{"formula": "monoclinic silver indium diphosphate", "sg": "P21/c, no. 14", "xc": "DFT-r2SCAN", "hole self-trapping energy [eV]": 1.07, "depth of the self-trapped hole's level [eV]": 2.17}
{"formula": "orthorhombic Na2ZnO2", "sg": "Pbcn, no. 60", "case": "element: Na, temperature: 600, vacancies: 2", "xc": "PET-MAD, by classical dynamics", "remark": "perhaps an upper limit", "log10 of Na's tracer diffusion coefficient (or its upper limit) at 600 K with 2% of its sites empty, in dynamics under a universal potential [cm²/s]": -5.64}
{"formula": "tetragonal DyNi2BeSi", "sg": "P4/nmm, no. 129", "xc": "DFT-r2SCAN", "volume [Å³/atom]": 13.9}
{"formula": "tetragonal Zr3Hg2H4", "sg": "I4/mmm, no. 139", "xc": "r²SCAN+rVV10", "formation energy [eV/atom]": -0.48}
{"formula": "monoclinic Hg2AsCl2", "sg": "P21/c, no. 14", "xc": "DFT-r2SCAN", "computed least direct gap [eV]": 1.63}
{"formula": "tetragonal NaAlSe2", "sg": "I4/mcm, no. 140", "xc": "DFT-HSE06", "computed least direct gap [eV]": 3.51}
{"formula": "Ge: germanium with 2 C added and 3 Ge removed, structure e48753", "xc": "Our DFT code (PBEsol)", "energy from the start [eV]": -0.03}
{"formula": "Ga2In2As3P with +1.9% applied strain", "xc": "DFT-PBEsol", "energy above the binaries [meV per atom]": 36.4}
{"formula": "GaAs doped to 10^19.55 cm⁻³ with beryllium and grown at 900 °C with the anion chemical potential a fraction 0.5 of the way from the anion-poor to the anion-rich limit", "xc": "VASP (PBEsol with hybrid band edges)", "log10 of the holes per cm³": 19.55, "log10 of the compensating charge per cm³": 16.55, "log10 of the solubility per cm³": 20.20, "supersaturation [eV]": -0.289}
{"formula": "tetragonal MgPd2Be2", "sg": "I4/mmm, no. 139", "xc": "the learned potential PET-MAD, at its own relaxed structure and not DFT's", "volume in a learned potential, at its own relaxed structure [Å³ per atom]": 13.24, "formation energy in a learned potential, at its own relaxed structures [eV per atom]": -0.347, "energy above rivals in a learned potential, at its own relaxed structures [meV per atom]": 224}
{"formula": "cubic boron phosphide", "case": "Be-on-B substitution", "xc": "the study of a defect (r²SCAN+rVV10, against HSE06's band edges)", "defect's formation energy in mid-gap, under the growth that favours it [eV]": 0.88}
{"formula": "Cl–Si–Si–CH3 surface dimer under +1% strain", "xc": "Quantum ESPRESSO (PBE, equivalent core)", "Si 2p shift of the left atom [eV]": 0.72}
{"formula": "orthorhombic FeCo2Ni3P3", "sg": "Amm2, no. 38", "xc": "DFT-r2SCAN", "volume [Å³/atom]": 10.7}
{"formula": "cubic NiRhAl2", "sg": "Fm-3m, no. 225", "xc": "DFT-PBE", "density [g/cm³]": 6.91, "energy above competing phases [meV/atom]": 52, "cohesive energy [eV/atom]": 5.15, "states at Fermi level [per eV per atom]": 0.63}
{"formula": "NaLaSiSe4", "sg": "P21", "case": "interstitial H", "xc": "r²SCAN+rVV10, against HSE06's band edges", "defect's donor level, below the conduction-band bottom [eV]": 1.45, "defect's acceptor level, above the valence-band top [eV]": 1.60, "defect's deepest level, from the nearer band edge [eV]": 1.45}
{"formula": "vacancy-ordered double perovskite cesium hexachlorostannate", "experiment": "band gap 3.9 eV (vacancy-ordered double perovskite)", "xc": "TASK", "computed band gap [eV]": 3.83}
{"formula": "monoclinic AcAlN2", "sg": "P21/c, no. 14", "xc": "DFT-r2SCAN", "formation energy [eV/atom]": -1.47}
{"formula": "Pa3Te", "sg": "Pm-3m", "xc": "DFT-PBE", "density [g/cm³]": 14.16, "cohesive energy [eV/atom]": 6.19, "states at Fermi level [per eV per atom]": 1.34}
{"formula": "cubic LaRh", "sg": "Pm-3m, no. 221", "experiment": "LaRh (Cmcm): formation enthalpy -113 kJ/mol (298 K, high temperature calorimetry)", "xc": "r²SCAN+rVV10", "formation energy [eV/atom]": -0.65}
{"formula": "trigonal CuCdI3", "sg": "P-3m1, no. 164", "case": "(0001) surface", "xc": "optB86b-vdW", "ionization energy [eV]": 5.10}
{"formula": "In knocked out of GaAs at −1.5% strain", "xc": "VASP (LDA)", "displacement threshold [eV]": 11.8, "barrier against return [eV]": 0.451, "pair's relaxation volume [Å³]": -7.69}
{"formula": "tetragonal BiZnO2Cl", "sg": "P4mm, no. 99", "xc": "r²SCAN+D4", "formation energy [eV/atom]": -1.51}
{"formula": "monoclinic K2CuRhCl6", "sg": "C2/m, no. 12", "case": "element: Cu, temperature: 600, vacancies: 0", "xc": "PET-MAD corrected by rev-vdW-DF2, by classical dynamics", "remark": "an upper limit", "log tracer diffusion coefficient of Cu (or its upper limit) at 600 K in the perfect crystal [log₁₀ of cm²/s]": -7.98, "log10 of Cu's ionic conductivity (or its upper limit) at 600 K in the perfect crystal, in dynamics under a potential corrected by DFT [S/cm]": -3.90}
{"formula": "hexagonal InNbS2", "sg": "P-6m2, no. 187", "case": "(0001) surface", "xc": "DFT-r2SCAN", "work function [eV]": 3.79}